First-principles data

HCOOH* → CHOH* + O* on acac-precovered Ru(10$\bar{1}$5) (1.8 acac/nm²), 1.69 nm² cell, acac: acetylacetonate; optB88-vdW//rev-vdW-DF2 (remark: the same calculation in rev-vdW-DF2 missed its lab check on clean surfaces' barriers; the barrier may be far too high, as the path may not begin at the reactant's lowest pose; the barrier may be too low, as DFT didn't follow the whole path; the clean surface was searched harder than the layer; the clean surface's value is doubtful; the clean surface's cell may differ in width); transition-state energy relative to that on the clean surface, both referenced to the gas phase: -0.12 eV